At the r2SCAN+rVV10 level, the point defect Bi_Se (site 6 of 6) in ordered Sn0.125Ge0.875Se (Cm) (1 out of 16) shows a calculated width of the largest electronic gap close to E_F of 0.726 eV and a calculated energy gap between occupied and unoccupied states of 0.000 eV. At the DFT-LDA level, Al substituting for Si (next to 4 C) in GeSi2C2Sn (P3m1) (1 in 8) (remark: doubtful: it includes the strain energy of another functional's geometry) shows an energy of substitution of -0.96 eV. According to PW91, PtAg3 (111) (Pm-3m) (6.9 Å thick) has a work function Φ of 4.95 eV. At the WC level, the (0001) surface of Na3As-type Rb3As (P63/mmc) (21.8 Å film) (remark: doubtful) shows a mean density of states in a window of roughly ±0.2 eV centred on E_F of 0.097 states/eV per atom. At the PW91 level, ordered PtGe0.5Si0.5 (100) (Pmn21) (5.4 Å thick) shows a work function Φ of 4.77 eV. According to SevenNet-0 (machine-learned potential), Ti3Co2NiSi3 (Amm2) has a heat of formation of -0.85 eV/atom. At the HSE06@PBE level, zinc telluride (ZnTe) shows a calculated E_g of 2.23 eV. In the lab, ZnTe (F-43m) shows a band gap of 2.26 eV (cubic, 300 K). According to PBE+D4, an ultrathin sheet of ordered In0.75Ga0.25Se0.75S0.25 (Cm) (2 ML) (remark: doubtful) has an ionization potential of 5.50 eV. According to DFT (PBEsol), ε-FeSi-type nickel monosilicide (001) (6.7 Å thick) has a work function Φ of 4.68 eV. When NiSi (Pnma) is measured, the work function is 4.82 eV. At the PET-OMat-S (machine-learned potential) level, the (010) surface of CoFe (Cmmm) (16.2 Å film) shows a surface energy σ of 2.30 J/m2. According to DFT (PBEsol), the neutral point defect V_As in CaCo2As2 (I4/mmm) (25 atoms per supercell, pure elements as reference) has a formation energy E_f of 3.14 eV. According to DFT (PBEsol), the point defect Sc_Zr in ordered PbZr0.5Ti0.5O3 (I4mm) (1 out of 4) has an a of 5.644 angstrom, a unit cell dimension c of 8.327 angstrom, a doped-site bond distance d_avg, averaged over the 6 nearest neighbours of 2.114 angstrom and a change in cell volume per atom of -0.516 %. At the PET-OMat-S (machine-learned potential) level, a neutral Sb vacancy in AlSb (F-43m) (32-atom cell, Sb-rich) shows a formation energy E_f of 3.33 eV. At the optB86b-vdW level, the neutral point defect V_La in LaYAl2O6 (R32) (periodic cell with 40 atoms) shows a net spin magnetic moment per cell of 2.984 Bohr magnetons and a largest single-site spin moment (m_max) of 0.284 Bohr magnetons. At the SevenNet-0 (machine-learned potential) level, a (11-20) slab of bromellite (beryllia) (10.8 Å thick) shows a surface energy σ of 1.27 J/m2. According to PET-MAD-S 1.6 (machine-learned potential), the point defect As_Sn in hexagonal diamond elemental tin (1 out of 36) has an energy of substitution of 0.23 eV. According to PBE0, ordered Hf0.25Zr0.25Ti0.5O2 (I-4) has a calculated E_g of 5.55 eV. According to DFT (PBE), NbRuSb half-Heusler (110) (6.6 Å thick) has a work function Φ of 4.18 eV. According to MACE-MPA-0 (machine-learned potential), the (11-20) surface of Al2SbP (R3m) (6.2 Å film) has a surface energy σ of 0.53 J/m2. At the DFT (PBE) level, ordered Sc0.4In0.4Al0.2N (100) (C2/m) (13.7 Å thick) (remark: doubtful: it includes the strain energy of another functional's geometry) shows a surface energy σ of 2.41 J/m2. According to rSCAN, In6Ga4P6Sb3As (Pm) (remark: doubtful: it includes the strain energy of another functional's geometry) has a heat of formation of -0.29 eV/atom. According to DFT (PBEsol), tungsten mononitride (WN) (P63mc) has an a of 2.887 angstrom, a unit cell dimension c of 6.409 angstrom, a calculated density of 14.20 g/cm³, a mean nearest-neighbor separation of 1.989 angstrom and a shortest nearest-neighbor distance of 1.989 angstrom. In experiments on WN (hexagonal, P-6m2), the density is 15940 kg/m³. At the r2SCAN meta-GGA level, the (10-10) surface of NiAs-type SnCu (P63/mmc) (3.6 Å film) shows a mean density of states in a window of roughly ±0.2 eV centred on E_F of 0.481 states/eV per atom. At the PET-OMat-S (machine-learned potential) level, Ag3Zn (010) (C2/m) (4.3 Å thick) shows a surface energy σ of 0.88 J/m2.